DFT results

crystal & symmetry & theory & CIELAB lightness L* & CIE a* & CIELAB yellow-blue coordinate b* & colour coordinate C* (CIELAB) \\
\hline
Ba₂Sn₃Sb & Fmmm & r2SCAN & 73 & -4 & 1 & 4 \\
ScSnH & P-6m2 & r2SCAN & 76 & -3 & -2 & 3 \\
RuRhInSn & Pmmm & r2SCAN & 76 & -1 & 6 & 6 \\
GdPdPtIn & P6₃mc & r2SCAN & 72 & 6 & 4 & 7 \\
MgNiAl₄ & Pmma & r2SCAN & 86 & 0.00 & -2 & 2 \\
ScCu12 & I4/mmm & r2SCAN & 81 & 3 & 0.00 & 3 \\
ErNiP & P6₃/mmc & r2SCAN & 72 & 7 & 16 & 18 \\
MoPd₃Pt₃ & P6₃/m & r2SCAN & 86 & 1 & 3 & 3 \\